We ran PBEsol on Mg4Sc5Al (P4/mmm) (remark: without LO-TO splitting) and found that its highest zone-center phonon frequency is 273 cm-1.

We ran HSE06 on Ti substituting for Nb (Ti(Nb)) in LiSc2NbO6 (R3) (1 out of 4) (remark: doubtful: differences from other cells or methods may come from unequal k-meshes, smearings or other settings) and found that its largest spin moment on one atom is 0.324 μB.

We ran optPBE-vdW on RhGe4 (P3121) and found that its computed band gap is 0.0 eV. In the lab, RhGe4 (P3121) shows a band gap of 0 eV (hexagonal, a metal, no gap).

When Re substituting for Pt (Re(Pt)) in MnP-type PtSi (1 out of 16) is calculated with optB86b-vdW, the density of states within about 0.4 eV of the Fermi level is 0.250 states/eV per atom.